First-principles data

| Crystal | Case | Method | Remark | Zero-point energy correction to the pre-reaction complex energy (relative to the free gas and the empty glass) [eV] |
|---|---|---|---|---|
| amorphous SiOCN with 11% H (modelled as Si40O40N18C10H14) | reaction Si-O + NH3 → Si-NH2 + H-O of one molecule with one Si-O bond, at one 1.68 Å bond picked for a low transition state, with the attacked Si bonded to 2 O, 1 N and 1 C, and the leaving O to 2 Si at an angle of 153° to the bond | r²SCAN+rVV10 | the glass is a bond-switching model; other bonds change too | 0.16 |